DFT results

Task: estimate the RPBE ΔSCF on r2SCAN+rVV10 geometries result for a surface W atom (bonded to 10 W, and to 2 C and Ru of the adsorbate; 0.1 Å below the adsorbate-free surface's top heavy atom) beside intact adsorbed tricarbonyl(2,3-dimethylbutadiene)ruthenium on bare W(110) (coverage 0.88 per nm²) (remark: its lab check passed, but had no case like this; at best metastable, as a reacted form is lower).
Answer: W 4f7/2 binding energy (referenced to the Fermi level, calibrated to one measured line) 30.94 eV and W 4f7/2 core-level shift with respect to the substrate line -0.45 eV